At the r2SCAN+rVV10 level, a free-standing (111) film of 6 cation layers cut from monoclinic (P21/c) HfO2 (bare, doped with 2 Al for Hf and 1 O vacancy per 49 Å² cell, dopants in the middle layers) (remark: not checked against measurements) shows an avg. effective CN of Al of 4.9, a ⟨d_bond⟩ of Al of 1.883 Å, an average Bader charge on the aluminum atoms of 2.51 e, a minimum Al–Al separation of 2.88 Å, a d_min(Al–V_O) of 2.29 Å and a bond-vector change averaged over bonds far from the dopants of 0.04 Å.